HSE06 hybrid DFT gives Ca2Ge3O8 (R-3m) (temperature: 300) a lattice thermal conductivity along the c axis at 300 K (BTE, HSE06) of 11.88 W/m·K.
HSE06 hybrid DFT predicts that MgTiSb2O8 (Cmmm) (temperature: 300, grain: 20) has a lattice thermal conductivity along the c axis at 300 K (BTE, HSE06) of 28.16 W/m·K.
HSE06 hybrid DFT gives Li6TaTe4I3 (R3) (temperature: 300) a lattice thermal conductivity along the c axis at 300 K (BTE, HSE06) of 1.21 W/m·K.
HSE06 hybrid DFT predicts that NaCuO2 (Pnnm) (temperature: 300) has a lattice thermal conductivity along the c axis at 300 K (BTE, HSE06) of 32.95 W/m·K.
HSE06 hybrid DFT predicts that GaRhO3 (P63/mmc) (temperature: 300) has a lattice thermal conductivity along the c axis at 300 K (BTE, HSE06) of 31.88 W/m·K.
HSE06 hybrid DFT predicts that BaPbLa2Ga2O8 (P2_1) (temperature: 300) has a lattice thermal conductivity along the c axis at 300 K (BTE, HSE06) of 1.08 W/m·K.
HSE06 hybrid DFT gives CsCuO (I4/mmm) (temperature: 300) a lattice thermal conductivity along the c axis at 300 K (BTE, HSE06) of 0.87 W/m·K.
HSE06 hybrid DFT predicts that KMgAlAs2 (P2/m) (temperature: 300) has a lattice thermal conductivity along the c axis at 300 K (BTE, HSE06) of 1.79 W/m·K.
HSE06 hybrid DFT predicts that MgAl2O4 spinel (temperature: 300) has a lattice thermal conductivity along the c axis at 300 K (BTE, HSE06) of 36.16 W/m·K. In experiments on it, the thermal conductivity is 14.6 W/(m K) (spinel, 300 K).
HSE06 hybrid DFT gives Si2ON2 (Pbcn) (temperature: 300) a lattice thermal conductivity along the c axis at 300 K (BTE, HSE06) of 79.27 W/m·K.
HSE06 hybrid DFT gives AlGeO3 (P-31m) (temperature: 300) a lattice thermal conductivity along the c axis at 300 K (BTE, HSE06) of 33.10 W/m·K and a HSE06 isotope effect P = κ_pure/κ_nat − 1 on the lattice thermal conductivity at 300 K of 3.8 %.
HSE06 hybrid DFT predicts that GaAl3As4 (P-43m) (temperature: 300) has a lattice thermal conductivity along the c axis at 300 K (BTE, HSE06) of 49.11 W/m·K.
HSE06 hybrid DFT gives Ba2RuO5 (I4mm) (temperature: 300) a lattice thermal conductivity along the c axis at 300 K (BTE, HSE06) of 1.36 W/m·K.
HSE06+D3 predicts that SbAs3O6 (P2_1) (temperature: 300) has a lattice thermal conductivity along the c axis at 300 K (BTE, HSE06) of 3.15 W/m·K.
HSE06 hybrid DFT predicts that anatase-type ZrO2 (I41/amd) (temperature: 300, grain: 20) has a lattice thermal conductivity along the c axis at 300 K (BTE, HSE06) of 9.50 W/m·K. Experiment gives ZrO2 (fluorite, Fm-3m) a thermal conductivity of 2.1 W/(m K).
HSE06 hybrid DFT gives Be2GeSiN4 (Pmn2_1) (temperature: 300) a lattice thermal conductivity along the c axis at 300 K (BTE, HSE06) of 87.31 W/m·K.
HSE06 hybrid DFT predicts that Co3ScO6 (C2/m) (temperature: 300) has a lattice thermal conductivity along the c axis at 300 K (BTE, HSE06) of 19.32 W/m·K.
HSE06 hybrid DFT predicts that beta-Ba2TiO4 (temperature: 300) has a lattice thermal conductivity along the c axis at 300 K (BTE, HSE06) of 0.93 W/m·K.
HSE06 hybrid DFT predicts that ZnBe2Te3 (Imm2) (temperature: 300) has a lattice thermal conductivity along the c axis at 300 K (BTE, HSE06) of 20.45 W/m·K.
HSE06 hybrid DFT predicts that Sr3UO6 (P2_1/c) (temperature: 300) has a lattice thermal conductivity along the c axis at 300 K (BTE, HSE06) of 1.58 W/m·K.
HSE06 hybrid DFT predicts that NaTaO2 (P63/mmc) (temperature: 300) has a lattice thermal conductivity along the c axis at 300 K (BTE, HSE06) of 6.72 W/m·K.
HSE06 hybrid DFT predicts that ZnAl4As4S (R3m) (temperature: 300) has a lattice thermal conductivity along the c axis at 300 K (BTE, HSE06) of 17.86 W/m·K.
HSE06 hybrid DFT predicts that LiSr4CeCd4As7 (R3m) (temperature: 300) has a lattice thermal conductivity along the c axis at 300 K (BTE, HSE06) of 1.36 W/m·K.
HSE06 hybrid DFT gives calcite-type AlBO3 (R-3c) (temperature: 300, grain: 20) a lattice thermal conductivity along the c axis at 300 K (BTE, HSE06) of 40.57 W/m·K.